Computed values

Crystal & Case & Functional & Remark & Al 2p3/2 BE shift from the substrate signal [eV] \\
\hline
amorphous Al₂O₃ bearing 7.2 OH groups per square nanometer & surface Al atom (bonded to 4 O, and to O of the adsorbate; 1.1 Å below the adsorbate-free surface's top heavy atom) beside intact adsorbed Hf(MeCp)2Me(OMe), surface concentration Γ = 0.45 nm⁻² & HSE06 ΔSCF on r2SCAN+rVV10 geometries & its lab check passed, but had no case like this; one small patch, and a learned potential made the glass; the surface is metastable, as it has a lower form; a bond of the surface opens & 0.29 \\